Formula  Symmetry  System  Functional  Remark  Result
cubic ordered Mg0.5Zn0.5Al2O4  F-43m  -  PBE0@PBE  -  calculated lowest direct bandgap 6.889 eV
tetragonal Ba2BiNbO6  P4/mmm  -  WC  doubtful: it includes the strain energy of another functional's geometry  enthalpy of formation -2.4 eV atom⁻¹
rhombohedral ScIn2GaO6  R3  -  LDA  -  Hill-averaged shear modulus G_H 74.04 GPa; E_VRH 197.2 GPa; C11 327.1 GPa; C12 175.8 GPa; C13 131.2 GPa
monoclinic B3AlP2As2  Cm  -  PET-OMat-S (machine-learned potential)  -  Debye temperature Θ_D from the average sound velocity 620.2 K
tetragonal CdSbAlS4  I-4  under an applied pressure of 1.5 GPa  WC  -  calculated electronic band gap 0.4 eV
orthorhombic ZrVN2  Pmm2  -  PET-OMat-S (machine-learned potential)  -  Hill-averaged shear modulus G_H 161.6 GPa; E_VRH 401.8 GPa; Poisson's ratio (Voigt–Reuss–Hill average) 0.243; polycrystalline P-wave velocity 8.408 km s⁻¹; polycrystalline shear wave velocity 4.897 km s⁻¹; Debye temperature Θ_D from the average sound velocity 738.9 K
orthorhombic Pd3Ag3Sn2  Pmm2  under biaxial strain of -2.4% in the (100) plane, other dimensions fixed  PBEsol  -  DOS near E_F (about ±0.2 eV) 0.375 states/eV per atom; energy difference ΔE with respect to the unstrained lattice 19.20 meV atom⁻¹; mean in-plane normal stress in the tension-positive convention -8.377 GPa
YLuAl2O6  P-3m1  -  PBE  -  atomic volume 12 Å3/atom
cubic Ge3N4  I-43d  -  TPSS  -  calculated electronic band gap 2.0 eV
inverse Heusler Mn2CoAl  -  under biaxial strain of +0.8% in the (001) plane  MACE-MPA-0 (machine-learned potential)  -  atomic volume 12 Å3/atom
rhombohedral HfSnO4  R-3m  -  LAK  -  direction-averaged hole mass m_h (harmonic mean) 1.120 mₑ
trigonal ZrTa3Nb4N8  P3m1  under an applied pressure of 6 GPa  r2SCAN  -  DOS near E_F (about ±0.4 eV) 0.213 states/eV per atom